First-principles data

bare InP(110), surface In atom (bonded to 3 P, and to Cl of the adsorbate; 0.3 Å below the adsorbate-free surface's top heavy atom) beside the adsorbed product of the step TiCl4 → TiCl3* + Cl*, coverage 0.68 per nm² by r2SCAN ΔSCF on r2SCAN+rVV10 geometries (remark: its lab check passed, but had no case like this; the product may have lower forms) -> ΔBE(In 3d5/2) vs. the substrate peak 0.08 eV, initial-state contribution to the substrate-referenced indium 3d5/2 binding-energy shift -0.19 eV, ΔBE_final(In 3d5/2) vs. substrate peak 0.27 eV